DFT results

Calculations on Ti3NbAl2 (space group P-3m1, trigonal) with r2SCAN meta-GGA yield a 3d orbital population per Ti atom (occupied states) of 2.9, a mean energy of the filled titanium 3d states measured from the Fermi level of -1.25 eV, a 4d orbital population per Nb atom (occupied states) of 4.5, a mean energy of the filled niobium 4d states measured from the Fermi level of -1.49 eV, a 3p orbital population per Al atom (occupied states) of 2.5 and a mean energy of the filled aluminum 3p states measured from the Fermi level of -2.18 eV.
Calculations on In4GeSb2Po (space group I-42m, tetragonal) with r²SCAN+rVV10 yield a 5s orbital population per In atom (occupied states) of 1.1, a mean energy of the filled indium 5s states measured from the Fermi level of -5.75 eV, a 5p orbital population per In atom (occupied states) of 1.8, a 4s orbital population per Ge atom (occupied states) of 1.3, a mean energy of the filled germanium 4s states measured from the Fermi level of -8.44 eV and a 4p orbital population per Ge atom (occupied states) of 3.0.